Simulation summary

CrRh4CuGa2 (P4/mmm), at 7.5 GPa | r2SCAN | magnetic moment per atom: 0.00 Bohr magnetons per atom
Al3AsInP2Sb (P1) | LAK (remark: doubtful: it includes the strain energy of another functional's geometry) | formation enthalpy: -0.49 eV atom⁻¹
HfO4Sr2 (Pbam) | r2SCAN | static relative permittivity: 22.3
BaAsO3 (Fm-3m) | vdW-DF2 | ΘD (elastic): 424.7 K
InN4Sc2Y (Pmmm), (010) biaxial strain, ε = +0.75% | sX-LDA | theoretical minimum vertical band gap: 1.517 eV
Mg2ZnCdSe4 (I-4) | r2SCAN | formation enthalpy: -1.13 eV atom⁻¹
Y2Ni8SnGe (Immm) | r2SCAN | volumetric mass density: 8.076 g/cm3 | average nearest-neighbour interatomic distance: 2.481 angstrom | a: 4.988 angstrom | cell parameter along the b axis: 8.082 angstrom | unit-cell edge length c: 8.556 angstrom | average distance from Sn to its 8 nearest neighbors: 2.545 angstrom
AlSc2Zn (P4/mmm), (110) biaxial strain, ε = +1% | PET-OMAD-S (machine-learned potential) | lowest ω_opt(Γ) (< 0 if imaginary): 157.1 cm-1
RuW3 (Immm) | PBEsol | formation enthalpy: 0.16 eV atom⁻¹
BePbZn2S4 (I-42m) | PET-OMat-S (machine-learned potential) | atomic volume: 21.3 Å³ per atom
ordered Mg0.8Zn0.2O (Immm), (010) biaxial strain, ε = -1% | DD-PBE0 | theoretical E_gap: 6.41 eV
Pb4MgSe4Te (Imm2), on the lattice of Hg4MgSe4Te | LDA | average DOS within approximately ±0.2 eV of the Fermi level: 0.131 states/eV per atom
SnGe4SiN8 (R3m) | r2SCAN | a: 5.843 angstrom | unit-cell edge length c: 14.43 angstrom | volumetric mass density: 6.413 g/cm3 | average nearest-neighbour interatomic distance: 1.898 angstrom
Ba2CaCdSe4 (P2/m), constrained to the Ba2SrCaSe4 lattice | HSE06 | theoretical minimum vertical band gap: 2.059 eV
AlGaNP (P1) | HSE06+D3(BJ) | atomic volume: 14.8 Å³ per atom
MgSnPBi (I212121) | r2SCAN | formation enthalpy: -0.19 eV atom⁻¹